## Y8GaAs3Se4 (R-3m)
r²SCAN results
electrons per atom (filled shells, Y 4d): 2.0
electrons per atom (filled shells, Ga 4s): 1.2
band centre from the Fermi level (filled shells, Ga 4s): -6.14 eV
electrons per atom (filled shells, Ga 4p): 2.6
band centre from the Fermi level (filled shells, Ga 4p): -1.18 eV
electrons per atom (filled shells, As 4s): 1.5

## K2PrNpO6 (Fm-3m)
HSE results
remark: 4f levels left out
computed band gap: 3.20 eV

## Hf2Pd2Au2InAl (P-4m2)
r²SCAN results
states at the Fermi level: 0.41 per eV per atom

## Li4GeSiO6 (C2)
r2SCAN shifted to the HSE06 gap results
onset of direct absorption at 1 per μm: 7.47 eV
computed onset above band gap: 0.26 eV
onset of direct absorption at 10 per μm: 7.73 eV
direct absorption at 589 nm: 0.00 per μm
efficiency of an ideal solar cell 0.5 μm thick by direct absorption: 0.0 %

## ScNbC2 (P6_3/mmc)
r²SCAN results
colour CIELAB (L*): 74
colour CIELAB (a*): -4
colour CIELAB (b*): 7
colour CIELAB (C*): 7

## Rb3KAu2Sb2 (Pm)
r2SCAN+rVV10 results
distance to the next valence band: 0.49 eV

## Co4AlS8 (F-43m)
r²SCAN results
mean Bader charge (Co): 0.81 e
mean Bader charge (Al): 2.32 e
mean Bader charge (S): -0.69 e

## ZrZn11 (I41/amd)
r²SCAN results
permittivity at 633 nm (ε1): 9.6
permittivity at 633 nm (ε2): 39

## Mg6ZnFeO8 (P4/mmm)
r2SCAN+U results
electron effective mass: 0.37 electron masses

## NiSi3P2 (P1)
r²SCAN results
elastic constant (C44): 88.5 GPa
elastic constant (C55): 121 GPa
elastic constant (C66): 109 GPa
elastic constant (C14): 7.3 GPa
elastic constant (C15): 4.6 GPa
elastic constant (C16): -13.6 GPa

## Mg12Pd6Ga (R-3)
r²SCAN results
nearest neighbours (Mg–Pd): 2.73 Å
nearest neighbours (Pd–Ga): 2.78 Å

## C28H26Cl6N4Pt (P-1)
r2SCAN+rVV10 results
mean Bader basin volume (N): 14.4 Å³
mean Bader basin volume (H): 6.1 Å³
mean Bader basin volume (Pt): 14.2 Å³
mean Bader basin volume (C): 10.0 Å³
mean Bader basin volume (Cl): 29.5 Å³

## PrSI (R-3m)
r2SCAN+rVV10 results
remark: 4f levels left out
energy above hull: 0.0 meV/atom
density: 4.82 g/cm³
formation energy with spin-orbit coupling: -2.068 eV/atom
expt.: density 4.88 g/cm³ (rhombohedral, X-ray density)

## MgInSn2 (Cmcm)
r²SCAN results
width of hyperbolic range: 0.00 eV
mean interband ε2 from 800 to 2500 nm: 62

## C12H14Br2I4N2Pb (P2_1/c)
r2SCAN shifted to the HSE06 gap + SOC results
computed onset above band gap: 0.00 eV
onset of direct absorption at 10 per μm: 2.91 eV
direct absorption at 589 nm: 0.00 per μm
efficiency of an ideal solar cell 0.5 μm thick by direct absorption: 18.7 %

## CsTl2AcBr6 (R3)
r2SCAN+rVV10 results
electron density of states mass: 4.0 m_e
effective density of conduction states at 300 K: 2e+20 per cm³
distance to the next conduction band: 0.16 eV
hole mass: 1.5 m_e
hole density of states mass: 1.4 m_e
effective density of valence states at 300 K: 3.9e+19 per cm³